We ran r2SCANh on tristrontium tungstate (P2_1/c) and found that its theoretical band gap is 4.37 eV.
We ran r²SCAN on MnNi2Ag3 (Fd-3m) and found that its volume is 14.5 Å³ per atom.
When Mg2Zn9GeF24 (C2/m) is calculated with DD-RSH-CAM with spin-orbit coupling, the theoretical band gap is 7.46 eV.
When MnPd15PS15 (P1) is calculated with r²SCAN, the shear modulus is 31 GPa and the Young's modulus is 86 GPa.
When a (0 1 0) slab of LaBi2CuO4Br2 (C222) is calculated with the study of adsorption in HSE06 (starting from r2SCAN's structures), the adsorption energy of CO by HSE06 is -0.76 eV.
We ran r²SCAN on the V_Ag^{0} defect in Ag2Pt3HfSe6 (Cm) (Ag-rich regime) and found that its formation energy is 0.87 eV.
We ran r²SCAN on YBiO3 (R-3) and found that its share of the equilibrium shape on its main form of face is 73 % and its elongation of the equilibrium shape is 1.
We ran HSE on Sr2TiGeO6 (Fm-3m) and found that its theoretical band gap is 4.46 eV.
We ran GGA-PBEsol on orthorhombic nickel germanide (Pnma) and found that its density is 8.32 g/cm³, its energy above competing phases is -36 meV/atom and its states at Fermi level is 0.29 per eV per atom.
When CsSc2As2 (I4/mmm) (face: (0 0 1)) is calculated with r2SCAN+rVV10, with faces that a learned potential relaxed and DFT didn't, the formation energy of a 5 nm particle, from slabs that a learned potential relaxed and DFT didn't is -0.967 eV per atom.
We ran the study of a defect (r2SCAN, against HSE06's band edges) on interstitial H in Sc3O4F (C2/m) and found that its defect's formation energy in mid-gap, under the growth that favours it is 0.58 eV.
When Ti2(CN2)N2 (I4/mmm) is calculated with r²SCAN, the density is 2.55 g/cm³ and the cohesive energy is 6.20 eV/atom.
We ran r2SCAN+rVV10 on AgIn3TeSe4 (P1) and found that its formation energy is -0.55 eV per atom.
We ran r2SCAN+rVV10 on ErBiS3 (Pnma) and found that its shear modulus is 28 GPa and its Young's modulus is 73 GPa.
We ran r2SCANh on γ-germanium nitride (Fd-3m) and found that its volume is 9.8 Å³ per atom.
Experimentally, Ta (Im-3m) has a mean surface energy of 2.5 J/m² (solid-vapor, at the melting point). We ran r²SCAN on tantalum (P2/m) and found that its mean surface energy of the equilibrium shape is 2.63 J/m², its share of the equilibrium shape on its main form of face is 21 %, its flatness of the equilibrium shape is 1.03, its elongation of the equilibrium shape is 1, its sphericity of the equilibrium shape is 0.95 and its formation energy of a 5 nm particle is 0.414 eV per atom.
When Y2MgGeO6 (P2_1/c) is calculated with r²SCAN, the volume is 10.9 Å³ per atom.
When Pt8Si3S (P4/nmm) is calculated with r²SCAN, the volume is 16.9 Å³ per atom.
When In3Ir(BO3)4 (P-1) is calculated with r²SCAN, the volume is 10.2 Å³ per atom.
We ran r²SCAN on Ta2Te2O11 (P2_1/c) and found that its bulk modulus is 122 GPa.
In experiments on ZrCo (Pm-3m), the density is 7.7 g/cm³. When B33 zirconium cobalt is calculated with r²SCAN, the density is 7.60 g/cm³, the energy above competing phases is 106 meV/atom, the cohesive energy is 5.42 eV/atom and the states at Fermi level is 0.69 per eV per atom.
We ran r2SCAN+U+rVV10 on Li2Co3O6 (P-3m1) and found that its largest atomic moment is 0.94 μB, its magnetisation is 0.00 T and its lead of parallel spins over the best other order is -31 meV per magnetic atom.
When Li2CdZnGeO5 (P2_1) is calculated with SCAN, the formation energy is -1.85 eV per atom.
We ran HSE on ScSbSe3 (R3m) and found that its theoretical least direct gap is 1.24 eV and its theoretical band gap with spin-orbit coupling is 0.99 eV.
We ran r2SCAN+U on the (110) surface of CuAl2O4 (I41/amd) and found that its surface energy is 1.52 J/m².
We ran r2SCAN+D4 on Pr7O8Te2 (R-3m) (remark: 4f levels left out) and found that its theoretical band gap is 0.00 eV.
We ran r²SCAN on Hg2GeSiP4 (I-4) and found that its formation energy is -0.07 eV per atom.
We ran r2SCAN+D4 on a (0 0 1) slab of Nb3S2 (I4/mmm) and found that its surface energy is 0.22 J/m².
When CuZn4S4Cl (P2_13) is calculated with r²SCAN, the density is 4.10 g/cm³, the energy above competing phases is 51 meV/atom and the cohesive energy is 3.17 eV/atom.
We ran r²SCAN on the (100) surface of Ru2TaIn (Fm-3m) and found that its work function is 3.61 eV.
We ran HSE on Zn3Ga4Ge3N10 (P1) and found that its formation energy is -0.37 eV per atom.
We ran HSE on SrMn3InAl7Te16 (P1) and found that its theoretical least direct gap is 2.14 eV.